bare TiN(100), ordered monolayer of the phosphonic acid C12H27O3P (R-PO(OH)2 → RPO3H* + ½ H2, R = dodecyl), 4.48 molecules per nm², 2 per cell by rev-vdW-DF2 (remark: this kind of calculation missed its lab check; such changes were mostly too negative) => coating-induced work function change 0.39 eV
clean Cu(111), ordered monolayer of the sulfonic acid C12H26O3S (R-SO3H → RSO3* + ½ H2, R = dodecyl), areal density 3.64 nm⁻², 1-molecule supercell by r²SCAN+rVV10 on rev-vdW-DF2 geometries (remark: this kind of calculation missed its lab check; such changes were mostly too negative) => coating-induced work function change -0.39 eV
clean Ru(0001), ordered monolayer of the phosphonic acid C6H7O3P (R-PO(OH)2 → RPO3* + H2, R = phenyl), areal density 3.17 nm⁻², 1-molecule supercell by BEEF-vdW on rev-vdW-DF2 geometries (remark: this kind of calculation missed its lab check; such changes were mostly too negative) => coating-induced work function change -1.03 eV
pristine (111) face of Cu₂O, ordered monolayer of the alcohol C18H38O (R-OH → RO* + H*, R = octadecyl, H* on a surface anion), areal density 3.23 nm⁻², 1-molecule supercell by BEEF-vdW on rev-vdW-DF2 geometries (remark: this kind of calculation missed its lab check; such changes were mostly too negative; a non-stoichiometric surface may be more stable; protons moved, so the layer isn't quite the equation's product; includes a rearrangement of the surface) => WF shift vs. uncoated substrate (flat-band vacuum-level step) -1.87 eV
H:Si(100)-(2×1) with one Si–H bond per dimer atom, ordered monolayer of the alkene C13H26 (Si-H* + R-CH=CH2 → Si-CH2CH2R*, R = undecyl), areal density 3.38 nm⁻², 2-molecule supercell by rev-vdW-DF2 (remark: this kind of calculation missed its lab check; such changes were mostly too negative) => WF shift vs. uncoated substrate (flat-band vacuum-level step) -0.62 eV
clean W(110), ordered monolayer of the sulfonic acid C10H5F17O3S (R-SO3H → RSO3* + ½ H2, R = 1H,1H,2H,2H-perfluorodecyl), areal density 2.83 nm⁻², 1-molecule supercell by rev-vdW-DF2 (remark: this kind of calculation missed its lab check; such changes were mostly too negative) => coating-induced work function change -1.98 eV
bare wurtzite ZnO(10-10), ordered monolayer of the phosphonic acid C4H11O3P (R-PO(OH)2 → RPO3H* + H*, R = butyl, H* on a surface anion), 2.98 molecules per nm², 1 per cell by optB88-vdW on rev-vdW-DF2 geometries (remark: this kind of calculation missed its lab check; such changes were mostly too negative) => WF shift vs. uncoated substrate (flat-band vacuum-level step) -0.51 eV
clean Ir(111), ordered monolayer of the carboxylic acid C19H38O2 (R-COOH → RCOO* + ½ H2, R = octadecyl), areal density 5.24 nm⁻², 1-molecule supercell by r²SCAN+rVV10 on rev-vdW-DF2 geometries (remark: this kind of calculation missed its lab check; such changes were mostly too negative) => coating-induced work function change -2.40 eV
bare Ta(110), ordered monolayer of the carboxylic acid C9H18O2 (R-COOH → RCOO* + ½ H2, R = octyl), 4.35 molecules per nm², 1 per cell by optB88-vdW on rev-vdW-DF2 geometries (remark: this kind of calculation missed its lab check; such changes were mostly too negative; noisy by about 0.05 eV; a carboxylate has bent over, and binds through its carbon too) => coating-induced work function change -1.52 eV
clean Au(111), ordered monolayer of the carboxylic acid C5H10O2 (R-COOH → RCOO* + ½ H2, R = butyl), areal density 3.92 nm⁻², 2-molecule supercell by BEEF-vdW on rev-vdW-DF2 geometries (remark: this kind of calculation missed its lab check; such changes were mostly too negative; without the herringbone reconstruction) => coating-induced work function change -0.48 eV
α-cristobalite SiO₂(101) surface with 4.9 single silanol groups per nm², ordered monolayer of the aminosilane C8H21NSi (O-H* + R-SiMe2(NMe2) → O-SiMe2R* + HNMe2, R = butyl), areal density 2.45 nm⁻², 2-molecule supercell by BEEF-vdW on rev-vdW-DF2 geometries (remark: this kind of calculation missed its lab check; such changes were mostly too negative) => WF shift vs. uncoated substrate (flat-band vacuum-level step) -0.74 eV
bare Co(0001), ordered monolayer of the carboxylic acid C9H18O2 (R-COOH → RCOO* + ½ H2, R = octyl), 5.44 molecules per nm², 2 per cell by BEEF-vdW on rev-vdW-DF2 geometries (remark: this kind of calculation missed its lab check; such changes were mostly too negative) => coating-induced work function change -1.40 eV
clean Ag(111), ordered monolayer of the thiol C6H6S (R-SH → RS* + ½ H2, R = phenyl), areal density 3.47 nm⁻², 1-molecule supercell by optB88-vdW on rev-vdW-DF2 geometries (remark: this kind of calculation missed its lab check; without the metal adatoms that real thiolates bind; such changes were mostly too negative; noisy by about 0.05 eV) => coating-induced work function change -0.34 eV
bare Mo(110), ordered monolayer of the phosphonic acid C18H39O3P (R-PO(OH)2 → RPO3H* + ½ H2, R = octadecyl), 4.09 molecules per nm², 2 per cell by rev-vdW-DF2 (remark: this kind of calculation missed its lab check; such changes were mostly too negative) => coating-induced work function change -1.98 eV
clean monoclinic HfO₂(-111), ordered monolayer of the carboxylic acid C13H10O2 (R-COOH → RCOO* + H*, R = biphenyl-4-yl, H* on a surface anion), areal density 2.29 nm⁻², 1-molecule supercell by r²SCAN+rVV10 on rev-vdW-DF2 geometries (remark: this kind of calculation missed its lab check; such changes were mostly too negative) => WF shift vs. uncoated substrate (flat-band vacuum-level step) -1.55 eV
bare monoclinic WO3(001), ordered monolayer of the carboxylic acid C9H18O2 (R-COOH → RCOO* + H*, R = octyl, H* on a surface anion), 1.84 molecules per nm², 1 per cell by optB88-vdW on rev-vdW-DF2 geometries (remark: this kind of calculation missed its lab check; such changes were mostly too negative; protons moved, so the layer isn't quite the equation's product) => WF shift vs. uncoated substrate (flat-band vacuum-level step) -1.29 eV